{"compound": "aqueous cleavage of the Si-O bond of Si-OH at a corner of the cube Si8O12, whose other corners bear H (a cluster model of SiO2) by HF with H3O⁺", "system": "3 further explicit waters, etchant at 1 mol/L, its parts already together, associative path", "method": "ωB97M-V/C-PCM//B3LYP-D4", "remark": "this method missed its lab check", "Gibbs free energy barrier at 25 °C (largest rise from the reactants or any preceding minimum) [kJ/mol]": 83.8, "log₁₀(k_TST/s⁻¹) per bond (25 °C, [preassociated etchant] = 1 M)": -1.9}
{"compound": "F⁻ attack on a SiF3-GeH3 cluster representing SiGe with Si–Ge bond rupture in aqueous medium", "system": "3 further explicit waters, etchant at 1 mol/L, an alternative to the lowest path found, associative path", "method": "ωB97M-V/C-PCM//B3LYP-D4", "remark": "this method missed its lab check; rough, as a constrained structure stands in for a saddle; ωB97M-V's barriers for Ge and SiGe are far above those from measured etch rates", "Gibbs free energy barrier at 25 °C (largest rise from the reactants or any preceding minimum) [kJ/mol]": 58.5}
{"compound": "breaking of the Si-Ge bond in a cluster model of SiGe, SiF3-GeH3, on reaction with OH⁻ in the aqueous phase", "system": "3 further explicit waters, etchant at 1 mol/L, associative path", "method": "DLPNO-CCSD(T)/CBS//B3LYP-D4 plus ωB97M-V/SMD solvation", "remark": "this method missed its lab check; ωB97M-V's barriers for Ge and SiGe are far above those from measured etch rates", "Gibbs free energy barrier at 25 °C (largest rise from the reactants or any preceding minimum) [kJ/mol]": 46.9, "common logarithm of the transition-state theory (TST) rate per bond per second in 1 molar etchant at 25 °C": 4.6}
{"compound": "the aqueous oxidation of the Si-Si bond of SiH3-SiH3 (a cluster model of silicon) by H2SO5", "system": "3 further explicit waters, etchant at 1 mol/L, its parts already together, one-step oxidation", "method": "LC-ωPBE-D3(BJ)/SMD//B3LYP-D4", "remark": "this method missed its lab check", "Gibbs free energy barrier at 25 °C (largest rise from the reactants or any preceding minimum) [kJ/mol]": 153.6, "log₁₀(k_TST/s⁻¹) per bond (25 °C, [preassociated etchant] = 1 M)": -14.1}
{"compound": "H3O⁺-mediated Si–O bond hydrolysis in Si(OH)3–OSi(OH)3 (SiO2 cluster model) in aqueous solution", "system": "3 further explicit waters, etchant at 1 mol/L, an alternative to the lowest path found, associative path", "method": "ωB97M-V/C-PCM//B3LYP-D4", "remark": "this method missed its lab check; probably too high, as the hydronium must stay beside the bond", "Gibbs free energy barrier at 25 °C (largest rise from the reactants or any preceding minimum) [kJ/mol]": 89.3}
{"compound": "aqueous cleavage of the Si-H bond of Si(AsH2)(SiH3)(OH)-H (a cluster model of silicon with arsenic) by HF", "system": "3 further explicit waters, etchant at 1 mol/L, associative path", "method": "ωB97M-V/C-PCM//B3LYP-D4", "remark": "this method missed its lab check", "Gibbs free energy barrier at 25 °C (largest rise from the reactants or any preceding minimum) [kJ/mol]": 71.0, "common logarithm of the transition-state theory (TST) rate per bond per second in 1 molar etchant at 25 °C": 0.4}
{"compound": "Hf(OH)3-OHf(OH)3 + 2 HF reaction (aqueous, Hf-O cleavage, HfO2 cluster model)", "system": "3 further explicit waters, etchant at 1 mol/L, its parts already together, a path on which the metal first binds the new group", "method": "ωB97M-V/C-PCM//B3LYP-D4", "remark": "this method missed its lab check; the metal has fewer neighbors than in many solids, so may react far more easily than its film; the metal may hold too few waters; ωB97M-V's barriers on metals are below measured ones; forms with a further bridge, which can be much lower, were left out", "Gibbs free energy barrier at 25 °C (largest rise from the reactants or any preceding minimum) [kJ/mol]": 76.7, "log₁₀(k_TST/s⁻¹) per bond (25 °C, [preassociated etchant] = 1 M)": -0.6}
{"compound": "breaking of the Si-Ge bond in a cluster model of SiGe, SiH3-GeH3, on reaction with OH⁻ in the aqueous phase", "system": "3 further explicit waters, etchant at 1 mol/L, associative path", "method": "DLPNO-CCSD(T)/CBS//B3LYP-D4 plus ωB97M-V/SMD solvation", "remark": "this method missed its lab check; ωB97M-V's barriers for Ge and SiGe are far above those from measured etch rates", "Gibbs free energy barrier at 25 °C (largest rise from the reactants or any preceding minimum) [kJ/mol]": 58.2, "common logarithm of the transition-state theory (TST) rate per bond per second in 1 molar etchant at 25 °C": 2.6}
{"compound": "Si–Si bond breaking by HF attack on Si(OH)2F-SiH3 in water (cluster model for Si)", "system": "3 further explicit waters, etchant at 1 mol/L, associative path", "method": "PBE0-D3(BJ)/SMD//B3LYP-D4", "remark": "this method missed its lab check", "Gibbs free energy barrier at 25 °C (largest rise from the reactants or any preceding minimum) [kJ/mol]": 82.9, "common logarithm of the transition-state theory (TST) rate per bond per second in 1 molar etchant at 25 °C": -1.7}
{"compound": "cleavage of the Si–C bond in Si(CH3)2(OH)-CH3, a molecular model of low-k organosilicate glass, by the HF2⁻ ion in water", "system": "3 further explicit waters, etchant at 1 mol/L, an alternative to the lowest path found, dissociative path", "method": "PBE0-D3(BJ)/SMD//B3LYP-D4", "remark": "this method missed its lab check; rough, as a constrained structure stands in for a saddle", "Gibbs free energy barrier at 25 °C (largest rise from the reactants or any preceding minimum) [kJ/mol]": 173.7}
{"compound": "GeH3–SnH3 + H2O (aqueous Ge–Sn cleavage, GeSn cluster model)", "system": "3 further explicit waters, in pure water, direct path with no adduct", "method": "PBE0-D3(BJ)/SMD//B3LYP-D4", "remark": "this method missed its lab check", "Gibbs free energy barrier at 25 °C (largest rise from the reactants or any preceding minimum) [kJ/mol]": 135.4, "log10 of the Eyring rate constant per bond (s⁻¹) in pure water at 25 °C": -10.9}
{"compound": "HF-mediated Sn–O bond scission in the SnO2 model cluster Sn(OH)3-OSn(OH)3 in water", "system": "2 further explicit waters, etchant at 1 mol/L, a path on which the metal first binds the new group", "method": "LC-ωPBE-D3(BJ)/SMD//B3LYP-D4", "remark": "this method missed its lab check; the metal has fewer neighbors than in many solids, so may react far more easily than its film; the metal may hold too few waters; ωB97M-V's barriers on metals are below measured ones; forms with a further bridge, which can be much lower, were left out", "Gibbs free energy barrier at 25 °C (largest rise from the reactants or any preceding minimum) [kJ/mol]": 42.9, "common logarithm of the transition-state theory (TST) rate per bond per second in 1 molar etchant at 25 °C": 5.3}
{"compound": "the aqueous oxidation of the Si-Si bond of SiH3-SiH3 (a cluster model of silicon) by H2O2 with H3O⁺", "system": "3 further explicit waters, etchant at 1 mol/L, its parts already together, one-step oxidation", "method": "ωB97M-V/SMD//B3LYP-D4", "remark": "this method missed its lab check", "Gibbs free energy barrier at 25 °C (largest rise from the reactants or any preceding minimum) [kJ/mol]": 134.5, "log₁₀(k_TST/s⁻¹) per bond (25 °C, [preassociated etchant] = 1 M)": -10.8}
{"compound": "oxidation of the Ge–H bond in the SiGe cluster model Ge(SiH3)F2–H by H2O2 in aqueous solution", "system": "3 further explicit waters, etchant at 1 mol/L, multistep oxidation", "method": "r2SCAN-D4/SMD//B3LYP-D4", "remark": "this method missed its lab check; ωB97M-V's barriers for Ge and SiGe are far above those from measured etch rates", "Gibbs free energy barrier at 25 °C (largest rise from the reactants or any preceding minimum) [kJ/mol]": 82.1, "common logarithm of the transition-state theory (TST) rate per bond per second in 1 molar etchant at 25 °C": -1.6}
{"compound": "Si–O bond cleavage in the silicon oxynitride cluster model Si(NHSiH3)2(OH)-OSiH3 by HF in aqueous solution", "system": "3 further explicit waters, etchant at 1 mol/L, associative path", "method": "PBE0-D3(BJ)/SMD//B3LYP-D4", "remark": "this method missed its lab check", "Gibbs free energy barrier at 25 °C (largest rise from the reactants or any preceding minimum) [kJ/mol]": 55.4, "common logarithm of the transition-state theory (TST) rate per bond per second in 1 molar etchant at 25 °C": 3.1}
{"compound": "wet-etch step in which aqueous F⁻ together with NH4⁺ breaks the Si-O bond of Si(OH)3-OSi(OH)3 (cluster model for SiO2)", "system": "3 further explicit waters, etchant at 1 mol/L, its parts already together, associative path", "method": "r2SCAN-D4/SMD//B3LYP-D4", "remark": "this method missed its lab check", "Gibbs free energy barrier at 25 °C (largest rise from the reactants or any preceding minimum) [kJ/mol]": 53.1, "log₁₀(k_TST/s⁻¹) per bond (25 °C, [preassociated etchant] = 1 M)": 3.5}
{"compound": "borosilicate glass B-O scission by OH⁻ (aqueous, cluster model B(OH)2-OSi(OH)3)", "system": "3 further explicit waters, etchant at 1 mol/L, associative path", "method": "DLPNO-CCSD(T)/CBS//B3LYP-D4 plus ωB97M-V/SMD solvation", "remark": "this method missed its lab check", "Gibbs free energy barrier at 25 °C (largest rise from the reactants or any preceding minimum) [kJ/mol]": 49.2, "common logarithm of the transition-state theory (TST) rate per bond per second in 1 molar etchant at 25 °C": 4.2}
{"compound": "the aqueous cleavage of the B-O bond of B(OH)F-OSi(OH)3 (a cluster model of borosilicate glass) by HF", "system": "3 further explicit waters, etchant at 1 mol/L, an alternative to the lowest path found, associative path", "method": "PBE0-D3(BJ)/SMD//B3LYP-D4", "remark": "this method missed its lab check", "Gibbs free energy barrier at 25 °C (largest rise from the reactants or any preceding minimum) [kJ/mol]": 56.0}
{"compound": "aqueous cleavage of the Si-Si bond of Si(AsH2)(SiH3)(OH)-SiH3 (a cluster model of silicon with arsenic) by water", "system": "3 further explicit waters, in pure water, an alternative to the lowest path found, associative path", "method": "ωB97M-V/SMD//B3LYP-D4", "remark": "this method missed its lab check", "Gibbs free energy barrier at 25 °C (largest rise from the reactants or any preceding minimum) [kJ/mol]": 109.5}
{"compound": "the aqueous cleavage of the Si-O bond of SiF3-OSi(OH)3 (a cluster model of SiO2) by water (helped by H2PO4⁻)", "system": "3 further explicit waters, etchant at 1 mol/L, an alternative to the lowest path found, associative path", "method": "r2SCAN-D4/SMD//B3LYP-D4", "remark": "this method missed its lab check; the vibrations don't confirm a saddle", "Gibbs free energy barrier at 25 °C (largest rise from the reactants or any preceding minimum) [kJ/mol]": 51.4}
{"compound": "breaking of the Ge-Si bond in a cluster model of SiGe, GeH(OH)2-SiH3, on reaction with HF2⁻ in the aqueous phase", "system": "3 further explicit waters, etchant at 1 mol/L, an alternative to the lowest path found, associative path", "method": "LC-ωPBE-D3(BJ)/SMD//B3LYP-D4", "remark": "this method missed its lab check; ωB97M-V's barriers for Ge and SiGe are far above those from measured etch rates", "Gibbs free energy barrier at 25 °C (largest rise from the reactants or any preceding minimum) [kJ/mol]": 161.0}
{"compound": "OH⁻ attack on the phosphosilicate glass (PSG) model cluster SiF3-OPO(OH)2 in water with rupture of the Si–O bond", "system": "3 further explicit waters, etchant at 1 mol/L, an alternative to the lowest path found, associative path", "method": "ωB97M-V/C-PCM//B3LYP-D4", "remark": "this method missed its lab check", "Gibbs free energy barrier at 25 °C (largest rise from the reactants or any preceding minimum) [kJ/mol]": 28.1}
{"compound": "aqueous cleavage of the B-N bond of B(OH)2-NHB(NH2)2 (a cluster model of boron nitride) by HF with H3O⁺", "system": "3 further explicit waters, etchant at 1 mol/L, its parts already together, associative path", "method": "PBE0-D3(BJ)/SMD//B3LYP-D4", "remark": "this method missed its lab check", "Gibbs free energy barrier at 25 °C (largest rise from the reactants or any preceding minimum) [kJ/mol]": 44.2, "log₁₀(k_TST/s⁻¹) per bond (25 °C, [preassociated etchant] = 1 M)": 5.0}
{"compound": "GaCl2(H2O)–AsH2 + H2O (aqueous Ga–As cleavage, GaAs cluster model)", "system": "3 further explicit waters, in pure water, hydrolysis", "method": "r2SCAN-D4/SMD//B3LYP-D4", "remark": "this method missed its lab check; the metal has fewer neighbors than in many solids, so may react far more easily than its film; the metal may hold too few waters; ωB97M-V's barriers on metals are below measured ones", "Gibbs free energy barrier at 25 °C (largest rise from the reactants or any preceding minimum) [kJ/mol]": 53.0, "log10 of the Eyring rate constant per bond (s⁻¹) in pure water at 25 °C": 3.5}